DFT results

| formula | space group | system | theory | remark | result |
|---|---|---|---|---|---|
| trigonal NiCu3Al2 | P3m1, trigonal | Zn at the Al position (Zn_Al) (site 1 of 4), Zn doping level: 8.33% | r²SCAN | doubtful: the cells may be in different spin or electronic states, so their differences needn't come from the stated change | near-Fermi-level density of states (DOS, window half-width ≈ 0.4 eV) 0.473 states/eV per atom; cell spin magnetic moment 1.549 μ_B |
| cubic ZrPtZn2 | F-43m, cubic | - | r2SCAN+SOC | - | near-Fermi-level density of states (DOS, window half-width ≈ 0.4 eV) 0.374 states/eV per atom |
| rhombohedral RbGdO2 | R-3m, rhombohedral | (11-20) surface, 3.5 Å thick film | HISS | - | net spin moment 1.75 μB per atom |
| tetragonal RuNi4Al5 | P4/m, tetragonal | neutral vacant Al site (Va_Al) (14-fold site), pure-element reservoirs, 30-atom supercell | AM05 | doubtful: it includes the strain energy of another functional's geometry | ΔEf 3.17 eV |
| monoclinic Ga5AlAs2Sb4 | Cm, monoclinic | neutral Ga antisite on the As site (Ga_As) (next to 4 Ga), pure-element reservoirs, 36-atom supercell | LDA | doubtful: it includes the strain energy of another functional's geometry | ΔEf 1.26 eV |
| cubic EuHg | Pm-3m, cubic | (110) surface, 10.7 Å thick film | BEEF-vdW | - | degree of spin polarisation around EF 26.40 %; max. atomic spin moment ms 6.699 μ_B |
| orthorhombic ordered In0.75Al0.25P0.5Sb0.5 | Fmm2, orthorhombic | neutral In antisite on the Al site (In_Al), pure-element reservoirs, 32-atom supercell | HSE06 | doubtful: it includes the strain energy of another functional's geometry | ΔEf 0.47 eV |
| cubic Y2Sc6O | Fm-3m, cubic | Ti at the Y position (Ti_Y), 1 out of 8 | r²SCAN | - | lattice parameter a 9.411 Å; average distance from the impurity site to the 12 nearest atoms 3.224 Å; volumetric strain based on volume per atom -2.099 % |